We ran PBE+D3(BJ) on hexagonal MoWS2Te2 in P-6m2, No. 187 (+0.75% (0001) biaxial strain) and found that its energy relative to the unstrained structure is 1.515 meV per atom and its avg. in-plane stress (+ = tension) is 1.665 GPa.

We ran GFN1-xTB (tight binding) on trigonal SnGeSi in P3m1, No. 156 (-1.2% [0001] uniaxial strain) and found that its energy relative to the unstrained structure is 1.115 meV per atom and its uniaxial tensile stress (negative in compression) is -1.066 GPa.